First-principles data

Crystal & Symmetry & System & Functional & Remark & Result \\
\hline
NbO(PO4) & I-4m2 & - & DFT-r2SCAN & - & net magnetic moment μ 0.00 Bohr magnetons per atom \\
LiTcO4 & P21/c & - & the RPA on the volume (on r2SCAN's orbitals) & - & RPA equilibrium volume 13.76 Å³/atom \\
ordered Mg0.5Hg0.5Se & I-42d & - & r2SCAN+rVV10 & - & E_form -0.83 eV per atom \\
MnAlO2 & R-3m & - & DFT-r2SCAN & - & compression modulus 181 GPa \\
PbTiO2 & I-4m2 & - & r2SCAN+U+rVV10 & the magnetic order is undecided & net magnetic moment μ 0.09 Bohr magnetons per atom \\
Cs3Hg2SnBi & P21/m & (10-2) surface & DFT-r2SCAN & - & γ_surf 0.14 J m⁻² \\
GaMo2O6 & P42/mnm & - & DFT-r2SCAN & - & compression modulus 257 GPa \\
Cr2InAs3 & P-3m1 & - & r2SCAN+rVV10 & - & E_form -0.22 eV per atom \\